First-principles data

1. GaAl2BNP3 in Amm2, neutral O interstitial (O_i), 32-atom supercell, referenced to the pure elements: PBEsol E_form -2.3 eV
2. SiGe in Cm, neutral Si vacancy (site 3 of 5), 30-atom cell, Ge-rich: LDA (remark: doubtful: it includes the strain energy of another functional's geometry) E_form 3.1 eV
3. ordered Sn0.2Si0.8C in P3m1, neutral vacant Si site (Va_Si) (site 2 of 4), 30-atom supercell, referenced to the pure elements: MACE-MPA-0+D3(BJ) (machine-learned potential) E_form 5.8 eV
4. SnNaSb in P63mc, neutral vacant Sn site (Va_Sn), 24-atom supercell, referenced to the pure elements: PBEsol (remark: doubtful) E_form 1.1 eV
5. Si2CGe in P-4m2, neutral Li interstitial, 32-atom cell, from the pure elements: PET-OMat-S (machine-learned potential) E_form 0.4 eV
6. Sc2GaInN4 in P3m1, neutral Sc self-interstitial (Sc_i), 32-atom supercell, referenced to the pure elements: r2SCAN E_form 2.7 eV
7. Sn3MgO4 in I4mm, neutral Sn antisite on the Mg site (Sn_Mg), 32-atom supercell, referenced to the pure elements: LDA E_form 1.8 eV
8. ordered Ge2.5Si0.5N4 in F-43m, neutral vacant N site (Va_N) (next to 3 Ge and 1 Si), 28-atom supercell, referenced to the pure elements: LDA (remark: doubtful: it includes the strain energy of another functional's geometry) E_form 3.8 eV
9. CuAgNa2O4 in Pm, neutral vacant Ag site (Va_Ag), +0.5% biaxial strain in the (100) plane of the ordered structure, 32-atom supercell, referenced to the pure elements: MACE-MPA-0 (machine-learned potential) E_form 2.6 eV
10. ordered Cd0.5Zn0.5Te in P-4m2, neutral vacant Cd site (Va_Cd), 32-atom supercell, referenced to the pure elements: r2SCAN (remark: doubtful) E_form 2.6 eV
11. cristobalite-type boron phosphate, neutral Li interstitial (Li_i), 30-atom supercell, referenced to the pure elements: SCAN (remark: doubtful: it includes the strain energy of another functional's geometry) E_form 2.7 eV
12. Mn3SeTe2 in P-3m1, neutral Mn antisite on the Te site (Mn_Te), 24-atom supercell, referenced to the pure elements: SevenNet-l3i5 (machine-learned potential) E_form 3.1 eV
13. Si3C in R-3m, neutral vacant Si site (Va_Si) (next to 4 Si), supercell of 32 atoms, under silicon-rich conditions: r2SCAN E_form 0.1 eV
14. rhombohedral BaTiO3 in R3m, neutral Ti-on-Ba antisite, 35-atom cell, from the pure elements: PBEsol E_form 3.1 eV
15. AlTaO4 (aluminum tantalate) in Pbcn, neutral vacant O site (Va_O) (next to 2 Al and 1 Ta), 48-atom supercell, referenced to the pure elements: PBEsol E_form 6.8 eV
16. InSc2Y2N5 in R3m, neutral Sc antisite on the Y site (Sc_Y) (site 2 of 2), 30-atom supercell, referenced to the pure elements: PBEsol E_form -0.3 eV